Computed values

* HfZrO4 in Pc, Al on Zr's site, polar orthorhombic phase, Hf and Zr in alternate (001) planes, charge +1, spin 1, about C1 symmetry, nucleus: O with 2 Zr at 2.00 to 2.25 Å and 1 Hf at 2.13 Å, 2.69 Å from the atom with the most spin: r²SCAN on HSE06 geometries (remark: a lower, rearranged state exists) e²qQ/h for ¹⁷O 1.50 MHz, ∫(ρ↑ − ρ↓) dV over the atom's Voronoi cell 0.058 electrons
* Ga2O3 in C2/m, β-gallia-type structure, axes b < c < a, β = 104°, in hydrostatic tension: RPBE stress under hydrostatic tension at 3.5% mean linear strain 11.5 GPa
* bare Ru(0001), reaction BuSH → C4H9S* + H* (by C-H scission; BuSH = butanethiol), 1.01 nm² cell, gas at 10 Pa: transition-state theory on rev-vdW-DF2//r²SCAN+rVV10 (remark: this method missed its lab check on sticking probabilities; assumes that the H is carried off; with estimated vibrations) log₁₀ of the net reaction rate per surface site (s⁻¹) at 150 °C, side reactions ignored 4.4, log₁₀ of the net reaction rate per surface site (s⁻¹) at 250 °C, side reactions ignored 4.4, log₁₀ of the net reaction rate per surface site (s⁻¹) at 350 °C, side reactions ignored 4.3, log₁₀ of the net reaction rate per surface site (s⁻¹) at 450 °C, side reactions ignored 4.3
* bare W(110) slab, reaction WOCl4 → WOCl3* + Cl* at a full inhibitor layer of butanethiol (bound by BuSH → C4H9* + S* + ½ H2; 2.7 per nm²), less one molecule per cell,, supercell area 1.48 nm², p_gas = 10 Pa: transition-state theory on rev-vdW-DF2//r²SCAN+rVV10 (remark: not checked against measurements; an unconfirmed saddle; the product can fall back, so it assumes a further step that takes 1 s; with estimated vibrations) log₁₀ of the net reaction rate per surface site (s⁻¹) at 250 °C, side reactions ignored 2.9, log₁₀ of the net reaction rate per surface site (s⁻¹) at 400 °C, side reactions ignored 2.2, log₁₀ of the net reaction rate per surface site (s⁻¹) at 550 °C, side reactions ignored 1.8
* SrTiO3 in Pm-3m, cubic perovskite structure, in tension along [110], other stresses relaxed: r2SCAN (remark: in r2SCAN the structure is unstable, or nearly so, even before it's strained; run without spin, though a magnetic state lies lower at the highest stress) lateral strain normal to both the tensile axis and [001] at 1% elongation -0.2 %, lateral strain normal to both the tensile axis and [001] at 2.5% elongation -0.5 %, lateral strain normal to both the tensile axis and [001] at 5% elongation -1.0 %, lateral strain normal to both the tensile axis and [001] at 7.5% elongation -1.3 %, lateral strain normal to both the tensile axis and [001] at 10% elongation -1.6 %, lateral strain normal to both the tensile axis and [001] at 12.5% elongation -1.8 %
* S vacancy in free-standing puckered monolayer GeS: rev-vdW-DF2 (remark: not checked against measurements) formation energy of the neutral defect relative to α-S 2.02 eV, formation energy of the neutral defect under Ge-rich conditions 1.56 eV, formation energy of the neutral defect under S-rich conditions 2.02 eV
* cubic CaF₂, Taᵢ: r2SCAN (remark: this charge state isn't settled) Q_Bader(Ta), q = +5 3.27 e, Q_Bader(Ta), q = +4 2.77 e, Q_Bader(Ta), q = +3 2.23 e, Q_Bader(Ta), q = +2 1.72 e, Q_Bader(Ta), q = +1 1.26 e, Q_Bader(Ta), q = 0 0.51 e
* bare InP(110), reaction H2O(g) → OH* + H* (dissociative adsorption; OH goes to the In atom and H to the P atom) at two top atoms that surface each other across a trough (bare In and bare P), simulation box cross-sectional area: 1.47 nm2: rev-vdW-DF2//r²SCAN+rVV10 (remark: r2SCAN+rVV10 missed its lab check on barriers) intrinsic activation energy (adsorbed state to transition state) 0.80 eV, energy of the transition state with respect to the infinitely separated reactants -0.05 eV, barrier ΔE‡ to the back reaction 0.13 eV
* amorphous InGaZnO4 of low density (5.24 g/cm³), O atom (bonded to 2 Ga and 1 Zn; to 3 Ga and 1 Zn without the defect; 2.76 Å from the defect) at interstitial H (charge -1; as H on metal; nearest metals Ga at 1.6 Å, In at 2.7 Å, Ga at 2.7 Å, Ga at 2.9 Å and Zn at 2.9 Å): HSE06 on r²SCAN geometries (remark: such values missed their lab check; a learned potential made the glass; usually not the lowest form at this charge; the sign means little, as η is near 1) ¹⁷O NMR quadrupolar coupling parameter C_Q -3.61 MHz
* Mo3Al in Pm-3n, interstitial F, most stable site, F next to 1 Al and 3 Mo: r2SCAN (remark: rough, from a coarse k-mesh) V_rel 11.7 Å³
* 5-layer stack of GaSe in AbbA CaaC AbbA CaaC AbbA stacking, stacking written from the bottom layer up, anion sites capitalized: LDA (remark: not checked against measurements) vertical distance between the adjacent surface atomic planes of layers 1 and 2, counted from the bottom 3.096 Å, vertical distance between the adjacent surface atomic planes of layers 2 and 3, counted from the bottom 3.094 Å, vertical distance between the adjacent surface atomic planes of layers 3 and 4, counted from the bottom 3.094 Å, vertical distance between the adjacent surface atomic planes of layers 4 and 5, counted from the bottom 3.096 Å
* Ru2Si in Pnma, Si on Ru's site, the 4c Ru site whose nearest neighbor is Si at 2.45 Å: RPBE + defect scattering theory (remark: not checked against measurements) average residual resistivity per at.% over crystal directions, dilute limit 51.8 μΩ cm per at.%